BaMg4Te4S (P213) by r²SCAN+rVV10 -> volume 33 Å³ per atom
Mn3O8Zn2 (P6_3mc, hexagonal) by HSE06 (remark: the magnetic order is undecided) -> net magnetic moment 0.7 μB per atom
Zr3Ni2Si3 (Cmcm) by r2SCAN -> volume 16 Å³ per atom
CdSnAs2 (P3m1) by r²SCAN+rVV10 (remark: with most of the surface rearranged) -> mean surface energy of the equilibrium shape 0.51 J/m², share of the equilibrium shape on its main form of face 26 %, flatness of the equilibrium shape 1.03, elongation of the equilibrium shape 1, sphericity of the equilibrium shape 0.93, formation energy of a 5 nm particle 0.017 eV per atom
NaSi2N3 (Imm2), (010) surface by r²SCAN+rVV10 -> surface energy 1.7 J/m²
gallium(II) sulfide (C2/m, monoclinic) by r2SCAN -> calculated band gap 2.4 eV [observed: GaS (phase not stated): band gap = 2.53 eV (single crystal, 298 K, indirect)]
Au2MoNb2 (I4/mmm, tetragonal), (110) surface plane by r²SCAN+rVV10 -> surface energy 2.1 J/m²
GeSi (P-3m1, trigonal), (01-12) surface plane by r2SCAN -> surface energy 1.3 J/m²
HgB18As4P16 (P-42m) by a learned potential, on slabs that it relaxed and DFT didn't -> mean surface energy of the equilibrium shape, from slabs that a learned potential relaxed and DFT didn't 1.40 J/m², share of the equilibrium shape on its main form of face, from slabs that a learned potential relaxed and DFT didn't 53 %, flatness of the equilibrium shape, from slabs that a learned potential relaxed and DFT didn't 2.31, elongation of the equilibrium shape, from slabs that a learned potential relaxed and DFT didn't 1, sphericity of the equilibrium shape, from slabs that a learned potential relaxed and DFT didn't 0.81
Ti3ZnO (Cmcm), (130) surface by r2SCAN -> surface energy 1.8 J/m²
Mg4N2S (R-3m, rhombohedral) by r²SCAN+rVV10 -> formation energy -1.0 eV per atom
AlCo3Fe2 (P-3m1, trigonal) by r2SCAN -> largest atomic moment 3.00 μB, magnetisation 1.70 T, size of the spin polarisation at Fermi level 100 %, lead of parallel spins over the best other order 141 meV per magnetic atom
Co12Cu2Pd (C2/m, monoclinic) by r2SCAN -> formation energy 0.0 eV per atom
La2STe2 (Cmc2_1, orthorhombic) by HSE06 -> calculated least direct gap 1.86 eV
Al3Sc5 (P6_3/mcm, hexagonal) by PBEsol -> net magnetic moment 0.0 μB per atom
YZr11N16 (Pm), (302) surface by r2SCAN -> surface energy 1.7 J/m²
NbRb3S3Te (Pnma, orthorhombic) by r2SCAN -> electronic permittivity by r2SCAN 3.78
2H-tungsten ditelluride by r2SCAN -> shear modulus 23 GPa, Young's modulus 54 GPa [observed: WTe2 (Pmn21): Young's modulus = 149.1 GPa (monolayer)]
Nb4O11Tl2 (C2/c, monoclinic), (10-1) surface plane by band alignment (HSE06, as a correction to r²SCAN+rVV10) (remark: a learned potential puts a cut that couldn't be used 0.08 J/m² lower) -> margin for making hydrogen at pH 7 by HSE06 0.04 eV, margin for making oxygen at pH 7 by HSE06 1.19 eV, limiting margin for splitting neutral water by HSE06 at the most stable face 0.04 eV
CsTaF6 (R-3m) by r2SCAN -> density 4.67 g/cm³, energy above competing phases -60 meV/atom, cohesive energy 5.27 eV/atom
Ca3S4SiY2 (C2/m, monoclinic) by r2SCAN -> volume 24 Å³ per atom
BeO6V2 (P-1, triclinic), element: Na by r²SCAN+U -> calculated band gap once filled with Na 0.85 eV
Cs11La13N2S20Se3 (P1, triclinic) by DD-r²SCANH with spin-orbit coupling -> calculated band gap 2.7 eV
Mn2FeN3 (Cmcm) by r2SCAN -> formation energy -0.4 eV per atom
Fe2Ru8Si3Sn2Ti5 (C2/m, monoclinic) by r²SCAN+rVV10 -> volume 14 Å³ per atom
GeO8Sn3 (P2, monoclinic) by HSE06 -> calculated band gap 3.1 eV
CsLaO6ThTi (P4/nmm, tetragonal) by r2SCAN -> bulk modulus 78 GPa
BiO14Pb3Ru4 (C2, monoclinic) by r2SCAN -> density 8.74 g/cm³, energy above competing phases 29 meV/atom, cohesive energy 4.64 eV/atom, states at Fermi level 0.35 per eV per atom
Cs2F6Te (Fm-3m, cubic) by r²SCAN+rVV10 -> shear modulus 6 GPa, Young's modulus 16 GPa
Pb3Ru3O10 (P23) by r2SCAN -> largest atomic moment 1.29 μB, magnetisation 0.03 T, size of the spin polarisation at Fermi level 94 %, lead of parallel spins over the best other order -122 meV per magnetic atom
PdPt3S4Sn4 (Pca2_1, orthorhombic) by r²SCAN+rVV10 -> bulk modulus 126 GPa
Bi2Fe (I4/mcm, tetragonal), (110) surface plane by r2SCAN -> surface energy 0.1 J/m²